First-principles data

Formula; Space group; System; Theory; Remark; Result
tetragonal KLaSn2O6; P4/mmm, No. 123; -; MACE-MPA-0 (machine-learned potential); without LO-TO splitting; highest zone-center phonon 705 cm⁻¹
orthorhombic MnRhAsO; Pmmn, No. 59; spins up-down-up-down; WC; -; magnetic moment 0.0 μB per atom
Ta2WCo5; Pmmm; -; DFT-r2SCAN; -; "lattice constant a 3.620 Å; lattice constant b 3.650 Å; lattice constant c 7.600 Å; density 13.90 g/cm³; mean distance to the nearest neighbour 2.548 Å; shortest distance from Co to its first shell of neighbours 2.526 Å"
UAl2; Fd-3m; -; DFT-PBEsol; -; magnetic moment 0.7 μB per atom
Pb3ZnS2Se2; P3m1; -; DFT-r2SCAN; -; hole mass (harmonic mean over directions) 0.634 m_e
BaPd2Al5; Immm; -; DFT-r2SCAN; -; density of states within about 0.2 eV of the Fermi level 0.310 states/eV per atom
Hf2ZrO; Cc; -; DFT-HSE06; -; calculated band gap 0.0 eV
hexagonal Cr4Al2SiC; P-6m2, No. 187; at 6 GPa; DFT (LDA); -; magnetic moment 0.0 μB per atom
tetragonal CuAl3In2Se8; P-4, No. 81; -; DFT-r2SCAN; -; volume 26 Å³ per atom
tetragonal Sn3Si; I-42d, No. 122; -; rVV10; -; calculated band gap 0.0 eV
tetragonal BaMgTe2; P4/mmm, No. 123; -; SCAN; doubtful: the gap is so narrow that the bands may be inverted; hole mass (harmonic mean over directions) 0.255 m_e
CdHgZn2Te4; Pm; -1.2% biaxial strain in the (001) plane; DFT-r2SCAN; -; volume 31 Å³ per atom
phenacite-type Ge3N4; -; +2% biaxial strain in the (11-20) plane; DFT-HSE06; -; calculated band gap 3.5 eV
trigonal Pb5HgSeTe5; P3m1, No. 156; -; DFT-r2SCAN; doubtful; electron effective mass 0.28 electron masses
cubic MgTaCo2; Fm-3m, No. 225; on the lattice of MgTaRu2; HSEsol; doubtful: the cells may be in different spin or electronic states, so their differences needn't come from the stated change; "density of states within about 0.2 eV of the Fermi level 0.565 states/eV per atom; spin polarisation near the Fermi level 3.68 %"
tetragonal Pt6GaGe; I-42m, No. 121; +1.6% biaxial strain in the (001) plane; HISS+SOC; -; calculated band gap 0.0 eV